Calculated properties

compound & space group & theory & remark & result \\
\hline
P-3m1 ZrS2(0001) on P-3m1 La2O2S(0001) & - & r²SCAN+rVV10 & - & work of separation 0.384 J/m²; shortest film–substrate distance 3.00 Å; interface dipole 0.610 eV \\
hexagonal Ti$_3$Al(0001) on a hexagonal Ru(0001) substrate & - & r²SCAN+rVV10 & - & work of separation 5.54 J/m²; shortest film–substrate distance 2.38 Å; work function difference (Ti$_3$Al minus Ru) -0.747 eV \\
HfSiO$_4$(101) (zircon structure)–Au(111) interface & - & r²SCAN+rVV10 & this method failed a lab check: a work of adhesion's change between two substrates & work of separation 0.940 J/m²; work of adhesion (capped at twice the metal surface energy) 0.938 J/m²; Young–Dupré contact angle 104 degrees \\
orthorhombic Rb$_2$P$_3$(111) on a cubic InP(100) substrate & - & r²SCAN+rVV10 & - & work of separation 0.572 J/m²; shortest film–substrate distance 2.67 Å; interface dipole -2.10 eV \\
hexagonal SrIn$_2$P$_2$(0001) on a cubic AgBr(111) substrate & - & r²SCAN+rVV10 & - & work of separation 1.45 J/m²; shortest film–substrate distance 2.54 Å; interface dipole -1.85 eV \\
DyAlCO & P6$_3$mc, #186 & r2SCAN & - & shear elastic modulus 108 GPa; Young's modulus of elasticity 267 GPa \\
Fm-3m ThN(100) on Fm-3m MgS(100), fit 2 & - & r²SCAN+rVV10 & - & shortest film–substrate distance 2.21 Å; interface dipole -0.462 eV \\
hexagonal Ta$_2$AlC(0001) on a hexagonal FeSn(0001) substrate & - & r²SCAN+rVV10 & - & work of separation 4.85 J/m²; shortest film–substrate distance 2.55 Å; work function difference (Ta$_2$AlC minus FeSn) 0.380 eV \\
amorphous Al0.7Zr0.3O1.65 on GaN & - & r²SCAN with hybrid band edges & a learned potential made the glass & valence band offset (VBO, hole barrier) 1.46 eV \\
Zn$_3$Co/HfO$_2$ stack & - & r2SCAN & a learned potential made the glass & vacuum work function of the electrode cleaved from the insulator 4.06 eV; work of adhesion W$_{ad}$ for rigid separation 0.984 J/m² \\
cubic Au(110) on a tetragonal SeO$_2$(100) substrate & - & r²SCAN+rVV10 & - & shortest film–substrate distance 2.36 Å; interface dipole -1.17 eV \\
cubic RbCl(110)/cubic TlCl(110) heterojunction & - & r²SCAN+rVV10 with HSE06 band edges & - & valence band step from TlCl to RbCl -1.71 eV; conduction band step from TlCl to RbCl 2.32 eV \\
Fm-3m Cu(110) on Ia-3 Tm2O3(110) & - & r²SCAN+rVV10 & this method failed a lab check: work of separation & work of separation 1.80 J/m² \\
tetragonal NbGa$_3$(112)/tetragonal WO$_3$(001) contact, lattice match 2 & - & r²SCAN+rVV10 with HSE06 band edges & this method failed a lab check: a barrier's change between two metals on one substrate & electron Schottky barrier -0.399 eV; hole Schottky barrier 2.06 eV \\
Cmcm Gd3NbO7(100) on F-43m YNiSb(110) & - & r²SCAN+rVV10 & - & work of separation 1.39 J/m²; shortest film–substrate distance 2.22 Å \\
cubic Pt(111)/tetragonal AgTaF$_6$(102) contact & - & r²SCAN+rVV10 with HSE06 band edges & this method failed a lab check: a barrier's change between two metals on one substrate & electron Schottky barrier 3.90 eV; hole Schottky barrier 1.30 eV \\